r2SCAN meta-GGA gives h-BN-like Ga0.75Sc0.25N with 16.7% In substitution on the cation sublattice, layers constrained to be planar (stress-free, one quasi-random Ga28Sc12In8N48 cell) (remark: not checked against measurements) an a of 3.485 Å and a c-axis lattice parameter of 4.663 Å.
rev-vdW-DF2 predicts that surface-bound CHCHCHCHC on silicon-terminated C54-TiSi2(111) (remark: this method missed its lab check; the surface itself rearranges) has a formation energy ΔE_f with respect to gaseous CH4 and H2 of 5.62 eV.
r2SCAN + T-matrix and Boltzmann transport predicts that Ge incorporated on the As sublattice in cubic aluminum arsenide (charge -1, no free-carrier scattering, 1e20 defects/cm³) (remark: this method missed its lab check on dopants that give free carriers; the defect's scattering is probably a little low; the change in the bonds probably reaches beyond the atoms calculated) has a k_L (T = 200 K) of 130 W/(m·K), a k_L (T = 400 K) of 60.0 W/(m·K) and a k_L (T = 600 K) of 37.0 W/(m·K).
rev-vdW-DF2 gives HCO adsorbed on HfN(100) exposing both Hf and N atoms (remark: the program warned about an electronic state) a minimum adsorbate–surface C–Hf distance of 2.29 Å, a minimum adsorbate–surface O–Hf distance of 2.15 Å, a d(C–H) in the adsorbate of 1.12 Å and a d(C–O) in the adsorbate of 1.31 Å.
DD-PBE0 gives the molecular O2 interstitial defect in amorphous InGaO (In/Ga = 2/1) (at a site beside a void where it rests at charge 0 as a triplet O2 molecule, with O bonded to no metal, and O bonded to In at 2.62 Å) (remark: a learned potential made the glass; not checked against measurements, and a related check on crystals missed; one site in one model) a (0/2-) transition level below the conduction band of 1.12 eV, a (0/1-) acceptor level below the conduction band of 1.06 eV and a (1-/2-) double acceptor level below the conduction band of 1.18 eV.
DFT (PBEsol) gives the solute Au on the (111) surface of Ni (space group Fm-3m) (unreconstructed, with the B step (close-packed, with a triangular microfacet), on the vicinal (332) surface with terraces 11.3 Å wide, one Au per 7.3 Å of step, with Au in place of a step-edge Ni atom) a μ(Au) of 0.0 Bohr magnetons.
transition-state theory on r2SCAN+rVV10 gives a single Co adatom on a MoTe2 monolayer (remark: this method missed its lab check on barriers; the adatom is metastable, as it's lower once it enters or rearranges the surface; assumes that the spin changes freely along the path) a surface-diffusion hop rate per path, lowest-barrier direction, 25 °C of 96 s⁻¹, a surface-diffusion hop rate per path, lowest-barrier direction, 100 °C of 17000 s⁻¹, a surface-diffusion hop rate per path, lowest-barrier direction, 250 °C of 6.4e+06 s⁻¹ and a surface-diffusion hop rate per path, lowest-barrier direction, 400 °C of 1.7e+08 s⁻¹.
DD-PBE0 on HSE06 geometries predicts that substitutional Al neighboring a Fe interstitial in diamond cubic silicon (space group Fd-3m) (charge 0, spin 3/2, about Cs symmetry, nucleus: Si with 4 Si at 2.32 to 2.39 Å and 1 Fe at 2.50 Å, 2.5 Å from the atom with the most spin) has an integrated spin magnetization in the atom's Voronoi volume of 0.019 electrons.
ωB97X-D3(BJ) predicts that the gas-phase oxidative-addition pathway from RhCl(PF3)2 + N2H4 to Rh(NH2)2Cl(PF3)2 (remark: spin-contaminated) has an activation entropy at 298 K and 1 bar relative to the separated reactants on the singlet surface of -177.6 J/(mol K) and a ΔE_ZPE (singlet TS minus separated reactants) of -4.1 kJ mol⁻¹.
DD-r2SCAN gives Be incorporated on the Si sublattice in 4H-silicon carbide (in its lowest form at each charge) (remark: the spin is unsure; not checked against measurements) an Ω_rel at q = 0 of 0.0 Å3, a rate of change of formation energy with (001) in-plane biaxial tensile strain at charge 0 of 36 meV/%, a minimum ∂E_form/∂ε over orientations, uniaxial tension along [100] with lateral relaxation, charge state 0 of 6 meV/% and a rate of change of the formation energy with uniaxial-stress tensile strain along [100], q = 0, highest value over orientations of 18 meV/%.
scalar-relativistic LDA gives the H + Cd system (two neutral atoms in free space) (lowest electronic state found, classical scattering by the repulsive part of the potential, by centre-of-mass energy) (remark: not checked against measurements) a MTCS at 100 eV of 1.07 Å², a MTCS at 300 eV of 0.522 Å², a MTCS at 1000 eV of 0.192 Å² and a MTCS at 3000 eV of 0.0614 Å².
r2SCAN+rVV10//rev-vdW-DF2 gives the reaction Rh(CH3)(PF3)2* → Rh(PF3)2* + CH3* on Rh(111) (remark: the same calculation in rev-vdW-DF2 missed its lab check; DFT didn't follow the whole path; the slab's lower magnetic state isn't used) an energy barrier for the surface reaction from the adsorbed initial state of 0.23 eV.
LAK on r2SCAN geometries predicts that an O atom (bonded to 3 Ga; 2.90 Å from the defect) at interstitial H (charge +1; as a hydroxyl; nearest metals Ga at 2.3 Å, Zn at 2.4 Å, Ga at 3.3 Å, Zn at 3.3 Å and Zn at 3.4 Å) in amorphous In-Ga-Zn oxide (In:Ga:Zn = 1:3:2) (remark: such values missed their lab check; a learned potential made the glass) has a ¹⁷O quadrupole coupling constant (C_Q) of 5.09 MHz.
PBE0-D3(BJ) gives the gas-phase reaction Cr(CO)5(PMe3) → Cr(CO)5 + PMe3 (remark: this method missed its lab check) a bond dissociation enthalpy, ΔH_298 of 213.8 kJ mol⁻¹ and an entropy of reaction at 298 K and 1 bar of 161 J/(mol K).
r2SCAN meta-GGA gives a Ga atom (bonded to 5 O; 3.59 Å from the defect) at an O vacancy holding one H (charge +1; as H on metal; the missing O was bonded to 1 Ga and 3 Zn; nearest metals Ga at 1.7 Å, Zn at 2.0 Å, Zn at 2.3 Å, Zn at 2.6 Å and Ga at 3.8 Å) in amorphous InGaZnO4 of low density (4.75 g/cm³) (remark: such values missed their lab check; a learned potential made the glass) a NQCC C_Q for Ga-71 of -10.6 MHz and an asymmetry parameter η of the electric field gradient tensor of 0.68.
RPBE on rescaled r2SCAN geometries gives cleavage on the (211) plane of nickel monoaluminide (space group Pm-3m) (cut between atomic planes 1.17 Å apart, with Ni and Al outermost on both sides) (remark: not checked against measurements) a relaxed W_sep (1×1 cell, total for the two surfaces) of 3.52 J/m^2, an unrelaxed cleavage energy (total for both faces) of 3.74 J/m^2 and a peak cohesive stress in unrelaxed cleavage, approximated by the stress at r2SCAN's peak-stress opening of 23.3 GPa.
r2SCAN+rVV10 predicts that the reaction C4H10O3P* + H* → BuPO3H2 at a full inhibitor layer of butylphosphonic acid (bound by BuPO3H2 + OH* → PC4H10O3* + H2O; 3.3 per nm²) on amorphous HfO2 with 6.7 OH/nm² (1.19 nm² cell) (remark: this method missed its lab check on layers' densities and losses; an unconfirmed saddle; one patch of a glass that a learned potential made; other bonds change too) has a ΔE‡ of 0.83 eV.
PBEsol ΔSCF on r2SCAN+rVV10 geometries predicts that a P atom (bonded to 3 Cl) of gaseous phosphorus trichloride (PCl3) (isolated molecule) has a P 2p3/2 BE (vs. E_vac, one-point calibration to experiment) of 139.73 eV and a ΔBE(P 2p3/2) vs. gas-phase PH3 (reference P bonded to 3 H) of 2.69 eV.
r2SCAN+rVV10 predicts that (Zn, Sn)-codoped w-AlN with Zn on 25% and Sn on 25% of cation sites (stress-free, one quasi-random Al24Zn12Sn12N48 cell) (remark: this method missed its lab check) has a k_t² of 5.3 %.
rev-vdW-DF2 gives the reaction MoOCl* → MoCl* + O* on Mo(321) a d_TS(Mo-O), breaking bond of 2.59 Å, a magnitude of the TS imaginary frequency with the slab atoms held fixed of 94 cm⁻¹, a net Bader charge of the adsorbate at the transition state of -1.39 e and an E_ZPE(TS) − E_ZPE(IS) of -0.02 eV.
r2SCAN meta-GGA gives C impurity at the fcc Ir Σ9 (221)[1-10] symmetric tilt GB (interstitial, 1.13 solute atoms per nm²) a shortest carbon-iridium distance of 2.02 Å, a Bader charge on the carbon solute of -0.55 e and a dilation normal to the GB plane relative to the clean GB of 0.04 Å.
r2SCAN+rVV10 with HSE06 band edges predicts that a Mg interstitial in 2H-molybdenum diselenide (space group P6_3/mmc) (in the growth that favours it most, with chemical potentials relative to the elements of -1.81 eV for Mg) (remark: a lower state may be missing; not checked against measurements) has an energy of formation for net charge +2 with the electron chemical potential at the VBM of 0.63 eV, an energy of formation for net charge +1 with the electron chemical potential at the VBM of 1.75 eV, an energy of formation for net charge 0 with the electron chemical potential at the VBM of 3.06 eV and a formation energy (E_F = E_g/2) of 2.02 eV.
r2SCAN + transition-state theory gives an interstitial H2 in amorphous InGaZnO_x (In:Ga:Zn = 3:1:1) (mean over sites beside voids) (remark: a learned potential made the glass; not checked against measurements) a log₁₀(k/s⁻¹) of the lowest-barrier H2 migration hop at 100 °C, q = 0 of -3.3, a log₁₀(k/s⁻¹) of the lowest-barrier H2 migration hop at 250 °C, q = 0 of 1.1 and a log₁₀(k/s⁻¹) of the lowest-barrier H2 migration hop at 400 °C, q = 0 of 3.6.
HSE06-D3(BJ)//r2SCAN+rVV10 predicts that the reaction Zn(Me2amd)* + Cl* → Zn vacancy + ZnCl(Me2amd)(g) (Me2amd = N,N'-dimethylacetamidinate) at a top Zn atom (originally bonded to 4 Cl) on δ-ZnCl2(100) (1.82 nm² cell) (remark: not checked against measurements) has a desorption energy of the volatile etch product of 2.78 eV.